1. adsorbed POCl₃ on alpha-cristobalite SiO₂(101), 4.9 single SiOH/nm², molecularly adsorbed at 0.61 per nm²: rev-vdW-DF2//r2SCAN+rVV10 (remark: the same calculation in r2SCAN+rVV10 missed its lab check) adsorption energy E_ads (negative = exothermic) -0.57 eV